Simulation summary

Q: What does r2SCAN+U+rVV10 give for Mn2AsCl (space group P4mm)?
A: The volume is 22 A^3/atom.

Task: estimate the r2SCAN+rVV10 fit to orders, Monte Carlo result for CuMn2InTe4 (space group I-42m) (transition: Néel).
Answer: T_N (fit to magnetic configurations) 163 K

Q: What does r²SCAN give for NbW8Cr (space group P4/mmm)?
A: The volume is 16 A^3/atom.

Task: estimate the r²SCAN result for NiZr4S8 (space group F-43m).
Answer: ρ_calc 4.07 g/cm^3, cohesive energy E_c 5.56 eV/atom and density of states at the Fermi energy 0.305 per eV per atom

Task: estimate the optB86b-vdW result for Si2O3ClF (space group P3).
Answer: calculated smallest direct bandgap minus fundamental bandgap of an isolated layer 0.00 eV, single-layer E_vac − E_VBM (E_vac − E_F for a metal) 8.63 eV, ΔE_vac across an isolated layer 0.55 eV, calculated ΔE_g (free-standing 1L − bulk) 0.38 eV and areal magnetization of an isolated monolayer 0 μB per nm²

Q: What does PBE give for NdBeSi (space group P6_3/mmc) (remark: 4f moments left out)?
A: The magnetic moment per atom is 0.0 μB per atom.

Task: estimate the a study of an altermagnet's splitting in HSE06 (with r2SCAN's k-mesh correction) result for NaMn2SbSe (space group I4_1md) (remark: from a coarse k-mesh).
Answer: average altermagnetic spin splitting (HSE06) 0.246 eV

Task: estimate the r2SCAN+U result for NiVF8 (space group Pc) (element: Li).
Answer: average binding energy of interstitial Li 6.24 eV/atom, average Li intercalation voltage 6.24 V, volume increase of the Li-filled structure relative to the unfilled host 5.7 %, energy above competing phases after full Li insertion 34 meV per atom and average Li insertion potential 6.24 V

Q: What does r²SCAN give for dithorium oxide phosphate (Th2O(PO4)2) (space group C2/m)?
A: The ρ_calc is 5.18 g/cm^3, the E_hull (compound itself excluded from the hull) is 10 meV per atom and the cohesive energy E_c is 6.69 eV/atom.

Q: What does r²SCAN give for Na2Li2BaTe3 (space group P4mm)?
A: The ρ_calc is 4.05 g/cm^3, the E_hull (compound itself excluded from the hull) is 85 meV per atom and the cohesive energy E_c is 3.10 eV/atom.

Q: What does r²SCAN give for Li6Mn5O8 (space group C2)?
A: The ρ_calc is 3.69 g/cm^3, the E_hull (compound itself excluded from the hull) is 36 meV per atom and the cohesive energy E_c is 4.47 eV/atom.

Task: estimate the G₀W₀@r2SCAN result for La2S3 (space group Pnma) (start: r²SCAN).
Answer: ΔE_g (direct minus fundamental, G0W0 from r²SCAN) 0.00 eV